1. titanium tin selenide (TiSnSe4), isolated sheet: PBE (remark: doubtful) density of states within about 0.2 eV of the Fermi level 0.209 states/eV per atom
2. Cr2PBi in P-6m2, no. 187: LDA density of states within about 0.2 eV of the Fermi level 0.514 states/eV per atom, mean Fermi velocity 3.737 10⁵ m/s, spin polarisation near the Fermi level 1.22 %, largest spin moment on one atom 3.181 μB